Q: What does PBEsol give for (Ca, Hf) co-substituted perovskite BaTiO3 (1 Ca on Ba sites and 1 Hf on Ti sites per 8 formula units) (one quasi-random cell, stress-free, space group R3m, pseudocubic axes a ≤ b ≤ c) (remark: the same calculation in r2SCAN+rVV10 missed its lab check; the cell is polar, so this may be a frozen ferroelectric's response)?
A: The soft phonon frequency for polarization along a is 59 cm-1, the frequency of the soft mode polarized along b is 59 cm-1, the polar soft-mode frequency ωSM along c is 59 cm-1, the a-axis soft-mode contribution normalized to the a-axis ionic dielectric constant is 0.31, the soft-mode fraction of the ionic dielectric constant along b is 0.31 and the relative weight of the soft mode in the phonon part of the permittivity (E ∥ c) is 0.31.

Q: What does r2SCAN+rVV10 give for perovskite SrTiO3 with 4 Ba for Sr and 4 Hf for Ti in 8 formula units (one quasi-random cell, stress-free, space group Cc, pseudocubic axes a ≤ b ≤ c) (remark: this method missed its lab check; omits the quantum motion that keeps real SrTiO3 non-polar)?
A: The soft phonon frequency for polarization along a is 79 cm-1, the frequency of the soft mode polarized along b is 169 cm-1, the polar soft-mode frequency ωSM along c is 169 cm-1, the a-axis soft-mode contribution normalized to the a-axis ionic dielectric constant is 0.18, the soft-mode fraction of the ionic dielectric constant along b is 0.13 and the relative weight of the soft mode in the phonon part of the permittivity (E ∥ c) is 0.13.

Task: estimate the PBEsol result for perovskite-phase SrHfO3 with 2 bismuth substituted for strontium and 1 strontium vacancy for every 8 formula units (lowest arrangement found, stress-free, space group Pm, pseudocubic axes a ≤ b ≤ c) (remark: the same calculation in r2SCAN+rVV10 missed its lab check; the cell is polar, so this may be a frozen ferroelectric's response).
Answer: soft phonon frequency for polarization along a 58 cm-1, frequency of the soft mode polarized along b 190 cm-1, polar soft-mode frequency ωSM along c 54 cm-1, a-axis soft-mode contribution normalized to the a-axis ionic dielectric constant 0.14, soft-mode fraction of the ionic dielectric constant along b 0.10 and relative weight of the soft mode in the phonon part of the permittivity (E ∥ c) 0.23

Q: What does PBEsol give for NaTaO3 perovskite ((110) film at +2% biaxial strain, space group Pna21, pseudocubic axes a ≤ b) (remark: the same calculation in r2SCAN+rVV10 missed its lab check; functionals disagree on how polar it is; the cell is polar, so this may be a frozen ferroelectric's response; r2SCAN+rVV10 missed a lab check of how strain shifts anatase's soft mode; the soft mode is very sensitive to the pseudopotentials)?
A: The soft phonon frequency for polarization along a is 79 cm-1, the frequency of the soft mode polarized along b is 79 cm-1, the polar soft-mode frequency ωSM along c is 69 cm-1, the a-axis soft-mode contribution normalized to the a-axis ionic dielectric constant is 0.54, the soft-mode fraction of the ionic dielectric constant along b is 0.54 and the relative weight of the soft mode in the phonon part of the permittivity (E ∥ c) is 0.57.

Task: estimate the r2SCAN+rVV10 result for Sn-doped SrZrO3 perovskite (6 Sn replacing Zr per 8 f.u.) (one quasi-random cell, stress-free, space group P21/m, pseudocubic axes a ≤ b ≤ c) (remark: this method missed its lab check).
Answer: soft phonon frequency for polarization along a 147 cm-1, frequency of the soft mode polarized along b 147 cm-1, polar soft-mode frequency ωSM along c 124 cm-1, a-axis soft-mode contribution normalized to the a-axis ionic dielectric constant 0.20, soft-mode fraction of the ionic dielectric constant along b 0.14 and relative weight of the soft mode in the phonon part of the permittivity (E ∥ c) 0.10

Task: estimate the r2SCAN+rVV10 result for La-doped rutile TiO2 with 2 La replacing Ti and 2 interstitial Li per 8 formula units (lowest arrangement found, stress-free, space group P1, the ideal rutile cell's axes a ≤ b) (remark: this method missed its lab check; the rutile cell is partly reconstructed; another form of the cell is lower in this method; undoped rutile TiO2 comes out much too soft).
Answer: soft phonon frequency for polarization along a 89 cm-1, frequency of the soft mode polarized along b 96 cm-1, polar soft-mode frequency ωSM along c 299 cm-1, a-axis soft-mode contribution normalized to the a-axis ionic dielectric constant 0.09, soft-mode fraction of the ionic dielectric constant along b 0.10 and relative weight of the soft mode in the phonon part of the permittivity (E ∥ c) 0.10

Task: estimate the PBEsol result for perovskite BaTiO3 with 4 K for Ba and 4 Ta for Ti in 8 formula units (one quasi-random cell, stress-free, space group Cc, pseudocubic axes a ≤ b ≤ c) (remark: the same calculation in r2SCAN+rVV10 missed its lab check; the cell is polar, so this may be a frozen ferroelectric's response).
Answer: soft phonon frequency for polarization along a 74 cm-1, frequency of the soft mode polarized along b 131 cm-1, polar soft-mode frequency ωSM along c 131 cm-1, a-axis soft-mode contribution normalized to the a-axis ionic dielectric constant 0.15, soft-mode fraction of the ionic dielectric constant along b 0.14 and relative weight of the soft mode in the phonon part of the permittivity (E ∥ c) 0.14

Q: What does LDA give for rutile TiO2 with 1 Sc for Ti and 1 V for Ti in 16 formula units (lowest arrangement found, stress-free, space group Cm, the ideal rutile cell's axes a ≤ b) (remark: the same calculation in r2SCAN+rVV10 missed its lab check; the cell is polar, so this may be a frozen ferroelectric's response; undoped rutile TiO2 comes out much too soft)?
A: The soft phonon frequency for polarization along a is 70 cm-1, the frequency of the soft mode polarized along b is 70 cm-1, the polar soft-mode frequency ωSM along c is 93 cm-1, the a-axis soft-mode contribution normalized to the a-axis ionic dielectric constant is 0.17, the soft-mode fraction of the ionic dielectric constant along b is 0.17 and the relative weight of the soft mode in the phonon part of the permittivity (E ∥ c) is 0.17.